Simulation summary

Task: estimate the r²SCAN+U result for monoclinic Ba₂CeSbO₆ [C2/m].
Answer: V_zz at the Ba nucleus -3.45 ×10²¹ V/m², asymmetry parameter η of the Ba EFG tensor 0.65, Ba NQCC (absolute value) 19.7 MHz, highest Ba NQR frequency 10.5 MHz, V_zz at the Sb nucleus 0.22 ×10²¹ V/m² and asymmetry parameter η of the Sb EFG tensor 0.98

Task: estimate the DFT-r2SCAN result for cotunnite-type ThO₂.
Answer: V_zz at the Th nucleus -18.1 ×10²¹ V/m², asymmetry parameter η of the Th EFG tensor 0.54, Th NQCC (absolute value) 1361 MHz and highest Th NQR frequency 389 MHz

Task: estimate the DFT-r2SCAN result for monoclinic La₆CoPtAu₂ [P2₁/c].
Answer: V_zz at the Co nucleus -9.49 ×10²¹ V/m², asymmetry parameter η of the Co EFG tensor 0.31, Co NQCC (absolute value) 96.3 MHz and highest Co NQR frequency 20.4 MHz

Q: What does DFT-r2SCAN give for tetragonal TaFe₄Al₃ [P4/mmm]?
A: The V_zz at the Ta nucleus is -9.35 ×10²¹ V/m², the asymmetry parameter η of the Ta EFG tensor is 0.39, the Ta NQCC (absolute value) is 716 MHz and the highest Ta NQR frequency is 151 MHz.

Q: What does DFT-r2SCAN give for Y2PtB10 [Pbam]?
A: The V_zz at the Y nucleus is -1.12 ×10²¹ V/m² and the asymmetry parameter η of the Y EFG tensor is 0.58.

Q: What does DFT-r2SCAN give for hexagonal MnAl₂Si [P6₃/mmc]?
A: The V_zz at the Mn nucleus is -1.00 ×10²¹ V/m², the asymmetry parameter η of the Mn EFG tensor is 0.87, the Mn NQCC (absolute value) is 7.94 MHz, the highest Mn NQR frequency is 2.15 MHz, the V_zz at the Al nucleus is -0.69 ×10²¹ V/m² and the asymmetry parameter η of the Al EFG tensor is 0.01.

Task: estimate the DFT-r2SCAN result for monoclinic Ga₂Ge₂O₇ [C2/m].
Answer: V_zz at the Ga nucleus -3.52 ×10²¹ V/m², asymmetry parameter η of the Ga EFG tensor 0.61, Ga NQCC (absolute value) 14.5 MHz, highest Ga NQR frequency 7.70 MHz, V_zz at the Ge nucleus 3.67 ×10²¹ V/m² and asymmetry parameter η of the Ge EFG tensor 0.46

Q: What does r²SCAN+rVV10 give for hexagonal LaCeH₂Cl₄ [P6̄m2]?
A: The V_zz at the La nucleus is 11.6 ×10²¹ V/m², the asymmetry parameter η of the La EFG tensor is 0.01, the La NQCC (absolute value) is 57.8 MHz and the highest La NQR frequency is 12.4 MHz.

Task: estimate the r²SCAN+rVV10 result for orthorhombic C₁₈H₁₀FeN₆Ni [Pnnm].
Answer: V_zz at the Fe nucleus -2.32 ×10²¹ V/m², asymmetry parameter η of the Fe EFG tensor 0.88, V_zz at the Ni nucleus -6.63 ×10²¹ V/m², asymmetry parameter η of the Ni EFG tensor 0.05, Ni NQCC (absolute value) 26.0 MHz and highest Ni NQR frequency 13.0 MHz

Task: estimate the r²SCAN+U result for monoclinic Mn₂(SO₄)₃ [C2/c].
Answer: V_zz at the Mn nucleus 1.41 ×10²¹ V/m², asymmetry parameter η of the Mn EFG tensor 0.85, Mn NQCC (absolute value) 11.3 MHz and highest Mn NQR frequency 3.06 MHz

Task: estimate the DFT-r2SCAN result for Y2Co3Si5 [Ibam].
Answer: V_zz at the Y nucleus 1.77 ×10²¹ V/m² and asymmetry parameter η of the Y EFG tensor 0.08

Q: What does r²SCAN+rVV10 give for orthorhombic Ba₅IrSb₂ [Pnma]?
A: The V_zz at the Sb nucleus is 5.64 ×10²¹ V/m², the asymmetry parameter η of the Sb EFG tensor is 0.32, the Sb NQCC (absolute value) is 74.0 MHz and the highest Sb NQR frequency is 21.8 MHz.

Task: estimate the DFT-r2SCAN result for Zr2TlC [P63/mmc].
Answer: V_zz at the Zr nucleus 4.62 ×10²¹ V/m², asymmetry parameter η of the Zr EFG tensor 0.00, Zr NQCC (absolute value) 19.7 MHz, highest Zr NQR frequency 5.90 MHz, V_zz at the Tl nucleus -65.9 ×10²¹ V/m² and asymmetry parameter η of the Tl EFG tensor 0.00

Task: estimate the r²SCAN+rVV10 result for triclinic RhS₂O₆F₂ [P1̄].
Answer: V_zz at the F nucleus 24.6 ×10²¹ V/m² and asymmetry parameter η of the F EFG tensor 0.00

Task: estimate the DFT-r2SCAN result for orthorhombic Sr₂PtAg₂ [Cmcm].
Answer: V_zz at the Sr nucleus 5.54 ×10²¹ V/m², asymmetry parameter η of the Sr EFG tensor 0.56, Sr NQCC (absolute value) 40.9 MHz and highest Sr NQR frequency 6.64 MHz

Task: estimate the r²SCAN+rVV10 result for orthorhombic Sr₂ScP₂ [Ibam].
Answer: V_zz at the Sr nucleus -4.94 ×10²¹ V/m², asymmetry parameter η of the Sr EFG tensor 0.09, Sr NQCC (absolute value) 36.4 MHz, highest Sr NQR frequency 6.07 MHz, V_zz at the Sc nucleus -3.91 ×10²¹ V/m² and asymmetry parameter η of the Sc EFG tensor 0.92